Calculated properties

Compound; Space group; Functional; Cell volume per atom [Å3/atom]
ordered Ta₀.₅Nb₀.₅C; P3m1; DFT-PBEsol; 11.0